Calculated properties

- a-InGaZnO4 (low density, 5.24 g/cc), 10 O atoms (those within 4 Å of the defect) at interstitial H (charge -1; as H on metal; nearest metals In at 1.8 Å, Zn at 2.0 Å, Zn at 2.4 Å, Zn at 2.5 Å and In at 3.2 Å): r²SCAN (remark: not checked against measurements; a learned potential made the glass; usually not the lowest form at this charge; without the cell's charged background, about 0.2 eV higher per unit of positive charge) average initial-state O 1s core-level binding energy shift relative to the same atoms in the defect-free structure -0.27 eV